Simulation summary

crystal  symmetry  case  theory  remark  energy of formation [eV per atom]  experimental value
In3Ga2AsSb4  Imm2  -  LDA  doubtful: it includes the strain energy of another functional's geometry  -0.10  -
ScSi  Pnma  -  LDA  doubtful: it includes the strain energy of another functional's geometry  -0.91  -
Sn3Ni3In  Cm, #8  -  AM05  doubtful: it includes the strain energy of another functional's geometry  -0.26  -
AlCuV  P4/nmm, #129  -  rSCAN  doubtful: it includes the strain energy of another functional's geometry  -0.21  -
GaPtNb  P-62m, #189  -  optPBE-vdW  doubtful: it includes the strain energy of another functional's geometry  -0.47  -
Sn6AgAu2  C2/m, #12  -  SevenNet-l3i5 (machine-learned potential)  -  -0.05  -
Ni2TiLaGe2  P-3m1, #164  -  TM  doubtful: it includes the strain energy of another functional's geometry  -0.81  -
HfSTe  P21/m  -  optB88-vdW  doubtful: it includes the strain energy of another functional's geometry  -1.34  -
AlPt7Ge2  I4/mmm, #139  -  r2SCAN  -  -0.54  -
epsilon-Cu3Sn  Pmmn  -  BEEF-vdW  -  0.01  formation enthalpy -32.8 kJ/mol (orthorhombic Cu3Ti type)
PtMn3  Pm-3n, #223  -  HSE06  doubtful: it includes the strain energy of another functional's geometry  -0.20  -
Pt2Mo3Co3  Pmm2, #25  -  r2SCAN  doubtful: it includes the strain energy of another functional's geometry  0.03  -
RuLaC2  P41, #76  -  PBEsol  -  -0.18  -
Cu4IrW  F-43m, #216  -  mBEEF  -  0.16  -
MoTi2HfC2N2  C2, #5  C2 ordering  PBEsol  -  -1.14  -
Zr4CoNiGe2Si2  Cm  -  r2SCAN  -  -0.88  -